Computed values

polar orthorhombic (Pca21) HfO2 with Y on 3.12% of the cation sites and Nb on 3.12% of the cation sites, stress-free, one quasi-random Hf30YNbO64 cell, uniform polarization reversal with the polar and spacer layers swapping roles by DFT (PBEsol) (remark: the same calculation in r2SCAN+rVV10 missed its lab check; another path to the same state is lower; real films switch at far lower fields) => intrinsic coercive field from the path's steepest slope (forward) 15.2 MV/cm, intrinsic coercive field from the path's steepest slope (backward) 15.8 MV/cm
fully H-covered Si(111) surface (one terminal H per first-layer Si), band of the rock of CH3 bonded to N (mixed with the rock of CH3 bonded to C; the higher in wavenumber of 2 such; 3 modes per cell) at the reacting site after the step Si-H* + Hf(NEtMe)4 → Si-Hf(NEtMe)3* + HNEtMe, supercell cross-section 1.2 nm² by r2SCAN+rVV10 (remark: the product may have lower forms) => harmonic wavenumber (intensity-weighted mean) 1237 cm-1
amorphous WO₃ slab with a surface OH density of 4.1 per nm², modeling the native oxide on tungsten, reaction O-H* + Ru(tmm)(CO)3 → O-Ru(CO)3(tmm·H)* (Ru(tmm)(CO)3 = tricarbonyl(trimethylenemethane)ruthenium) at a full inhibitor layer of trimethoxy(propyl)silane (bound by Si(nPr)(OMe)3 + H* → SiC5H13O2* + CH4O; 2.0 per nm²), less one molecule per cell,, in-plane cell area 1.46 nm², pressure of the gas 10 Pa by transition-state theory on rev-vdW-DF2//r2SCAN+rVV10 (remark: not checked against measurements; an unconfirmed saddle; one patch of a glass that a learned potential made; with estimated vibrations) => Arrhenius activation energy of the reaction from the adsorbed state (250 °C) 0.89 eV, log10 of the rate constant of the reaction from the adsorbed state in s⁻¹ (250 °C) 4.1, log10 of the reverse rate constant in s⁻¹ (250 °C) 8.5, log10 of the forward rate per site in s⁻¹, ignoring the reverse reaction (250 °C) -3.1
gaseous MoBr5⁺, singlet, cation of: molybdenum pentabromide by ωB97X-D3(BJ) (remark: a ground state's spin is unsure) => zero-point energy 0.137 eV, lowest harmonic wavenumber 13 cm-1, highest harmonic wavenumber 390 cm-1
α-cristobalite SiO₂(101) surface with 4.9 single silanol groups per nm², O atom (in C7H12HfNO2; bonded to H, O and Hf; donating an H bond to O) of the adsorbed product of the step O-Hf(C5H5)(NMe2)2* + H2O2 → O-Hf(C5H5)(NMe2)(OOH)* + HNMe2 (earlier: HfCp(NMe2)3 binds at O-H and loses NMe2 as HNMe2), surface coverage 0.61 nm⁻² by PBEsol ΔSCF on r2SCAN+rVV10 geometries (remark: its lab check passed, but had no case like this; the product may have lower forms; less sure, as electrons probably drifted into a level that the hole pulls down) => core-level O 1s binding energy (from the vacuum level of the adsorbate-free surface, calibrated to one measured line) 538.90 eV, core-level O 1s binding-energy shift (relative to the substrate's own line) 0.96 eV
B-substituted AlN in the rocksalt structure (B cation-site fraction 8.33%), fully relaxed Al₄₄B₄N₄₈ supercell, one special quasi-random structure by r2SCAN+rVV10 (remark: this method missed its lab check) => energy relative to the wurtzite phase 377.7 meV per formula unit
vacancy-containing ZrO₂, antipolar o-phase (Pbca), 3.12% of O lattice sites unoccupied without compensation, σ = 0, Zr₃₂O₆₂ supercell by DFT (PBEsol) (remark: not checked against measurements) => energy relative to the polar Pca21 phase -14.0 meV per formula unit
one titanium atom on free-standing monolayer 1H-WS₂ with a vacancy of one tungsten and three of its sulfur neighbours (cut from the upper face), adsorption site on approach from below by r2SCAN+rVV10 => Bader charge of Ti 1.45 e, Hirshfeld moment of Ti 0.29 μB, net spin moment 2 μB, shortest Ti-S distance 2.32 Å, shortest Ti-W distance 3.06 Å
reaction TiF(OH)₃(g) → TiF(OH)₂(g) + OH(g) by B2GP-PLYP-D3(BJ)//ωB97X-D3(BJ) (remark: not checked against measurements) => bond dissociation energy at 0 K 4.54 eV
a-InZnO (In:Zn = 1:1), O atom (neighbours Zn at 1.94 Å (which has 3 O), Zn at 2.03 Å (4 O), Zn at 2.04 Å (4 O), In at 2.10 Å (5 O); 1.7 Å from the defect) at an O vacancy (charge +2; the missing O was bonded to 1 In and 3 Zn; nearest metals Zn at 2.0 Å, Zn at 2.2 Å, Zn at 2.5 Å, In at 2.6 Å and Zn at 3.4 Å) by r2SCAN with half a core hole (remark: such values missed their lab check; a learned potential made the glass) => shift of the onset of the O K-edge absorption (relative to the same atom without the defect) 0.38 eV, shift of the centroid of the O K-edge absorption (relative to the same atom without the defect) 0.01 eV
ferroelectric orthorhombic zirconium oxide, substitutional cadmium on the zirconium site by DD-RSH-CAM => transition level above valence band (0/-2) 1.88 eV, transition level below conduction band (0/-2) 4.59 eV
SiO₂ layer on Si₀.₇₅Ge₀.₂₅(001) strained to match silicon in-plane, Si dangling bond (backed by two Si and one Ge, a model of the Pb1 centre) near the interface, 1.0 Å into the Si0.75Ge0.25 from interface 1, total charge 0, reaction: Si-H → bare Si + H in a nearby bond by r2SCAN meta-GGA (remark: one path at one site in one model; only H's modes are counted; the same calculation in HSE06 missed its lab check) => zero-point correction to the forward barrier (with hydrogen) -0.063 eV, zero-point correction to the forward barrier (with deuterium) -0.044 eV, zero-point correction to the reverse barrier (with hydrogen) -0.061 eV, zero-point correction to the reverse barrier (with deuterium) -0.043 eV, zero-point correction to the reaction energy (with hydrogen) -0.002 eV, zero-point correction to the reaction energy (with deuterium) -0.001 eV
β-Ga2O3 (C2/m), Hf on Ga's site next to a vacancy of Ga, in the lowest form on its migration path by r2SCAN meta-GGA (remark: depends on the cell's size; not checked against measurements) => relaxation volume (charge -2, Fermi level at the valence band top) 8.8 Å³, relaxation volume (charge -2, Fermi level at the conduction band bottom) -5.6 Å³
structurally amorphous WSi₂, generated by the melt-quench method, ionic motion neglected by LDA + Kubo-Greenwood on PBEsol geometries (remark: the same calculation in r2SCAN missed its lab check on glasses; the true value may be far higher, owing to localization; such Si-rich glasses come out far too low; not fully relaxed; a learned potential made the glass) => residual resistivity 287 μΩ cm
interfacial W at coincident Ru(0001)/TaN(0001) (WC type, N-terminated), one solute atom per 1.01 nm², with TaN strained 2.2% and 2.2% to fit a 16:13 surface-cell match at 13.9° rotation by r2SCAN meta-GGA (remark: this method missed its lab check; an idealized interface, with no sites tried inside the TaN; may not be fully relaxed; the fracture surfaces are metastable) => Rice-Wang change in the work of separation per solute atom (negative if embrittling) (solute on the Ru fracture surface) 0.27 eV, change in the work of separation per area (solute on the Ru fracture surface) 0.04 J/m²
4H-SiC(0001), with one H on each top Si atom, after adsorbing 4.1 H per nm², 0.98 nm^2 surface supercell by r2SCAN+rVV10 (remark: a rebuilt layer, which a real surface needn't reach; from a provisional projection; on the hexagonally stacked one of this polytype's two terraces) => mean ICOHP of the intact back bonds to Si before the modification (surface C bonded to 1 H of the added atoms) -7.08 eV, mean ICOHP of the intact back bonds to Si after the modification (surface C bonded to 1 H of the added atoms) -7.26 eV
an isolated pair of neutral Cd and I atoms, lowest electronic state found, head-on collision, by centre-of-mass energy by scalar-relativistic ωB97M-V (remark: not checked against measurements) => distance of closest approach (at 1000 eV) 0.731 Å, distance of closest approach (at 3000 eV) 0.527 Å
amorphous HfO₂ surface bearing 6.7 OH groups per nm², dimethylbis(methylcyclopentadienyl)hafnium adsorbed on a full inhibitor layer of (dimethylamino)trimethylsilane (bound by SiMe3(NMe2) + H* → SiC3H9* + C2H7N; 2.5 per nm²), simulation cell cross-section 1.19 nm² by transition-state theory on ωB97M-V//r2SCAN+rVV10 (remark: not checked against measurements; one patch of a glass that a learned potential made; with estimated vibrations) => Arrhenius activation energy of molecular desorption (250 °C) 0.78 eV, log10 of the rate constant of molecular desorption in s⁻¹ (150 °C) 9.0, log10 of the rate constant of molecular desorption in s⁻¹ (250 °C) 10.8, log10 of the rate constant of molecular desorption in s⁻¹ (350 °C) 12.0
decomposition of adsorbed CC(O)O to adsorbed CO₂ and adsorbed atomic carbon on the Ir(111) surface by r2SCAN+rVV10//rev-vdW-DF2 (remark: not checked against measurements) => reaction energy (each species adsorbed separately) -0.23 eV
clean Ru(0001), RuO4 adsorbed on a full inhibitor layer of acetylacetone (enol) (bound by Hacac → C5H7O2* + ½ H2; 2.5 per nm²), in-plane cell area 1.57 nm², pressure of the gas 10 Pa by transition-state theory on r2SCAN+rVV10 (remark: not checked against measurements; with estimated vibrations) => log10 of the equilibrium fractional coverage by the intact molecule, ignoring reactions (250 °C) 0.0
In₃La (Pm3̄m) by r2SCAN + Boltzmann transport with electron-phonon scattering (remark: this method missed its lab check) => phonon-limited resistivity at 295 K 18.1 μΩ cm, electron mean free path at 295 K, as ρλ over the phonon-limited resistivity 6.81 nm
SiCl₃OC(CH₃)(CHC(CH₃)(O))* → SiCl₂OC(CH₃)(CHC(CH₃)(O))* + Cl* on the Si-terminated (011) surface of MnP-type RhSi (b < a < c) by r2SCAN+rVV10//rev-vdW-DF2 (remark: the same calculation in rev-vdW-DF2 missed its lab check) => energy of the transition state relative to the gas-phase reactant -1.46 eV
reaction CHNH2* → NH2* + CH* on Si/Ti-terminated C54-TiSi2(131) (axes a < b < c) by rev-vdW-DF2 (remark: this method missed its lab check) => activation barrier from the adsorbed reactant 0.78 eV
bare Cu(111), C atom (bonded to F, and to 3 Cu of the surface) of intact adsorbed CF, coverage 1.14 per nm² by r2SCAN+rVV10 => bond length C-F 1.31 Å, bond length C-Cu (to the surface) 1.91 Å, height above the adsorbate-free surface's top heavy atom 1.3 Å
3-layer WS₂ with AbA BcB CaC stacking, sites labeled bottom to top, uppercase for anions, external vertical field D/ε0, upward taken as positive, frozen geometry, potential in the vacuum above minus that below, external linear potential removed by DFT-LDA (remark: not checked against measurements) => electrostatic potential step at 2 V/nm 2945.8 mV
Ge(100)-(2×1), with one H on each dimer atom, etch step (*Ge)2(*GeH)GeH + HCl(g) → (*Ge)2(*GeH)GeCl + H2(g) (HCl replacing H), 1.28 nm² cell by HSE06-D3(BJ)//r2SCAN+rVV10 (remark: r2SCAN+rVV10 missed its lab check on barriers) => activation barrier (from the adsorbed state) 1.21 eV, transition-state energy (relative to the separated reactants) 0.96 eV, reverse barrier (from the adsorbed products) 1.69 eV, overall barrier (largest rise from any state to a later one, desorption included) 1.21 eV
Si-C hydrolysis step in acidic wet etching of low-k OSG (modeled by the Si(CH₃)₃-CH₃ cluster) with aqueous H₃O⁺, plus 3 explicit H2O, etchant conc. 1 M, proceeding directly with no adduct on a path other than the lowest found by r2SCAN-D4/SMD//B3LYP-D4 (remark: this method missed its lab check; probably too high, as the hydronium must stay beside the bond) => Gibbs energy barrier at 25 °C (largest rise from the reactants or any minimum reached first) 151.9 kJ/mol
AlSc (Pm3̄m), oxygen interstitial by RPBE (remark: not checked against measurements) => formation energy relative to that of O's most stable site (extreme Sc-rich limit, where a native defect costs no energy) 0.18 eV, formation energy relative to that of O's most stable site (extreme Al-rich limit, where a native defect costs no energy) 0.00 eV, formation energy relative to that of O's most stable site (chemical potentials midway between their two extremes) 0.00 eV
fluorinated α-Al₂O₃(0001) surface with 15.3 bridging F atoms per nm², reacted atomic O (turned into FO (with F from the slab, on Al)), surface coverage 0.73 nm⁻² by r2SCAN on r2SCAN+rVV10 geometries (remark: other products may be lower) => shift of the vacuum level by the adsorbate (relative to the adsorbate-free surface) 0.06 eV
gaseous MoO2S, name: dioxosulfidomolybdenum by ωB97M-V without VV10//ωB97X-D3(BJ) => dipole moment 4.12 D
layered hexagonal (held flat) AlN with Ca on 8.33% of the cation sites and Si on 8.33% of the cation sites, clamped to the wurtzite phase's (0001) plane at +3% biaxial strain, one quasi-random Al40Ca4Si4N48 cell by DFT-LDA (remark: not checked against measurements) => lattice constant a 3.217 Å, lattice constant c 4.267 Å
bismuth iridate pyrochlore, DFT-r2SCAN optimised crystal structure by DFT (PBEsol) => mean Fermi velocity 3.24 ×10⁵ m/s